Aluminum in an interstitial position (Alᵢ) in ZnIn₄P₄S (R3m) was studied in a hydrogen-like model (on r2SCAN's band mass) (remark: a hydrogen-like estimate), where its HSE06 donor charge transition level below the conduction band minimum equals 0.01 eV. Y4GeS3 (R-3m) was studied in r2SCAN+rVV10, where its shear modulus of elasticity equals 54 GPa and its modulus of elasticity in tension equals 134 GPa. The (100) surface of PdAsSe (P2₁3) (sites: 1) was studied in RPA, on RPBE's structures, where its ΔE_H* (RPA) equals 0.05 eV, its RPA adsorption energy of CO equals -0.21 eV and its E_ads(H) − E_ads(CO) (RPA) equals 0.26 eV. Within DFT-r2SCAN, Ca2Pd2Si (Fdd2) is found to have a net magnetization of 0.00 μB/atom. Within DFT-r2SCAN, the (100) surface of Cs2TiAs2O8 (Pnma) is found to have a ΔE_H* (anion site) of 0.27 eV. Y₅Mg₂₄ (I4̄3m) was studied in DFT-r2SCAN, where its theoretical density equals 2.41 g/cm^3, its signed distance to the hull of all other phases (positive above) equals 10 meV/atom, its energy of cohesion equals 2.19 eV per atom and its density of states at the Fermi level equals 0.62 per eV per atom. Within DFT-HSE06, Al₅As₃S₃ (Pmm2) is found to have a calculated band gap Eg of 2.25 eV. Within DFT-r2SCAN, the (01-18) surface of Y4Zn3In (R-3m) is found to have a work function Φ of 3.64 eV. ErZr3Ir2 (Pmc21) was studied in DFT-r2SCAN, where its theoretical density equals 10.81 g/cm^3, its signed distance to the hull of all other phases (positive above) equals 13 meV/atom and its density of states at the Fermi level equals 0.82 per eV per atom. The (110) surface of A15 Nb₃Os (Pm3̄n) was studied in DFT-r2SCAN, where its surface energy equals 2.91 J/m². C₄O₂S₄ (P2₁/c) was studied in a fit to the RPA's screening (on r2SCAN's bands), where its range-separation parameter of the model dielectric function equals 1.30 Å⁻¹. Within DFT (LDA), the (0001) surface of Bi₂InTe₄ (R3̄m) is found to have a surface energy of 0.18 J/m². V₅Te₈ (C2/m) was studied in DFT-r2SCAN (remark: another defect is cheaper), where its lowest antisite pair formation energy equals 4.12 eV. The (10-2) surface of InNb3O9 (P21) was studied in HSE06, as a correction to r2SCAN+rVV10, where its ionisation potential at the HSE06 level equals 8.76 eV and its EA (HSE06) equals 4.51 eV. Within DFT-r2SCAN, the (001) surface of YNi₉Zn₂ (P4/mbm) (remark: on the Ni side of (001), with the saddle 0.75 eV below the gas) is found to have a DFT-r2SCAN reaction barrier for H₂S dissociation starting from the free molecule and clean surface of 0.00 eV. Within r2SCAN+D4, HfSe₃ (P2₁/m) is found to have a calculated smallest direct gap of 0.90 eV. Within DFT-r2SCAN, the (100) surface of ScO (Fm-3m) is found to have a work function Φ of 2.15 eV. SrPd₂Al₉ (I4₁/amd) was studied in DFT-r2SCAN, where its square root of the Fermi-surface average of v_F² equals 4.60 10⁵ m/s, its unscreened plasma frequency along a equals 2.80 eV, its plasma energy along the b direction equals 2.80 eV and its plasma energy along the c direction equals 4.78 eV. The (130) surface of La₆BiS₄ (Cmcm) was studied in r2SCAN+rVV10, where its surface energy equals 0.83 J/m². Ba₂Al₇Si (P4mm) was studied in DFT-r2SCAN, where its majority-minus-minority spin polarisation of the current equals 0.00 %, its smallest unscreened plasma frequency for any polarisation direction equals 1.66 eV, its max. eigenvalue of the ωp tensor equals 4.56 eV, its product of bulk resistivity and electron mean free path equals 25.9 10⁻¹⁶ Ω m², its resistivity × electron MFP, best axis equals 18.8 10⁻¹⁶ Ω m² and its resistivity times electron mean free path along the axis where the product is largest equals 105.9 10⁻¹⁶ Ω m². K₃Na₂AuP₂ (P6₃/mmc) was studied in r2SCAN+rVV10, where its net magnetization equals 0.00 μB/atom. MgCu₂ Laves phase was studied in RPBE (remark: −0.83 eV and −0.95 eV on other faces), where its RPBE-calculated adsorption energy E_ads for OH equals -1.22 eV. Within DFT-r2SCAN, CdAlAsTe (R3m) is found to have a calculated smallest direct gap of 0.82 eV. An isolated Sn solute atom in Sc₂Co₃Ge₅ (Cmc2₁) was studied in DFT-r2SCAN, where its solution energy of Sn on the Ge site equals 0.16 eV, its ΔH_sol(Sn on Ge site) at saturation equals 0.16 eV and its Sn_Ge defect relaxation volume ΔV_rel equals 5.7 Å3.